non-crystalline InGaZnO₄ formed by cooling at 3 kelvin per picosecond, Ga atom (neighbours O at 1.85, 1.86, 1.86 and 1.87 Å; nearest metal Zn at 2.99 Å), defect-free, quenched sample 8
functional: HSE06 ΔSCF on r2SCAN geometries
remark: not checked against measurements; a learned potential made the glass
core-level Ga 2p binding-energy shift (relative to its element's mean in the defect-free film): 0.02 eV